Computed values

Crystal; Space group; Case; Method; Remark; Result
V2CS; R-3m; -; TM; -; density of states N(E) averaged over approximately EF ± 0.4 eV 0.679 states/eV per atom
Ni₂Si₃; P6₃/mmc; -; BLYP; -; density of states N(E) averaged over approximately EF ± 0.4 eV 0.273 states/eV per atom
Cu₈GaAl₂; P1̄; substitutional nickel impurity at the copper site (site 3 of 4), substituted fraction x = 1/24; r2SCAN meta-GGA; -; density of states N(E) averaged over approximately EF ± 0.4 eV 0.262 states/eV per atom
Nb2TiMoC4; I-4m2; Fe substituting for Mo, 1 in 4; r2SCAN meta-GGA; -; "density of states N(E) averaged over approximately EF ± 0.4 eV 0.381 states/eV per atom; spin polarisation in the vicinity of the Fermi level -4.25 %; total spin moment per cell 4.538 μ_B; maximum local spin moment 3.420 μ_B"
Zr₆SnBi₂; P31m; -; r2SCAN meta-GGA; -; density of states N(E) averaged over approximately EF ± 0.4 eV 0.607 states/eV per atom
Nb₂Ru₃Ni₃Al₄; P1; neutral nickel-on-ruthenium antisite (site 2 of 3), 36-atom supercell; DFT (PBEsol); doubtful: it relaxed to a cell whose proportions differ from the given one's by over 8%; density of states N(E) averaged over approximately EF ± 0.4 eV 0.593 states/eV per atom
Fe₂Si₃; P3̄m1; neutral silicon-on-iron antisite, 30-atom supercell; HSE06 hybrid DFT; -; density of states N(E) averaged over approximately EF ± 0.4 eV 0.284 states/eV per atom
Ni₂Ge; P6₃/mmc; substitutional ruthenium impurity at the germanium site, substituted fraction x = 1/12; DFT (PBEsol); -; "density of states N(E) averaged over approximately EF ± 0.4 eV 0.716 states/eV per atom; spin polarisation in the vicinity of the Fermi level -1.50 %; total spin moment per cell 1.192 μ_B; maximum local spin moment 0.543 μ_B"
W₃FeB₃; Cmcm; substitutional vanadium impurity at the tungsten site (15-fold site), substituted fraction x = 1/18; r2SCAN meta-GGA; -; density of states N(E) averaged over approximately EF ± 0.4 eV 0.500 states/eV per atom
IrNi₇GeSi₇; Pm; -; DFT-LDA; -; density of states N(E) averaged over approximately EF ± 0.4 eV 0.286 states/eV per atom
LaRhSn₂; R3̄m; substitutional silver impurity at the rhodium site, substituted fraction x = 1/8; r2SCAN meta-GGA; -; density of states N(E) averaged over approximately EF ± 0.4 eV 0.466 states/eV per atom
Cu3Au-type Ni₃Sn; -; substitutional calcium impurity at the nickel site, 8.33% Ca doping; r2SCAN meta-GGA; -; density of states N(E) averaged over approximately EF ± 0.4 eV 0.652 states/eV per atom
IrPt₁₁Ag₄; Ama2; well-separated dopants; DFT (PBEsol); -; "density of states N(E) averaged over approximately EF ± 0.4 eV 0.892 states/eV per atom; pair association energy (negative favors association) -0.011 eV"
NiAs-type TiSe; -; substitutional platinum impurity at the titanium site, substituted fraction x = 1/18; r2SCAN+SOC; -; density of states N(E) averaged over approximately EF ± 0.4 eV 0.721 states/eV per atom
SrPd₆Si₄; P6̄m2; -; DFT (PBEsol); -; density of states N(E) averaged over approximately EF ± 0.4 eV 0.379 states/eV per atom
YPt₂Ge; P6₃/mmc; -; r2SCAN+SOC; -; density of states N(E) averaged over approximately EF ± 0.4 eV 0.376 states/eV per atom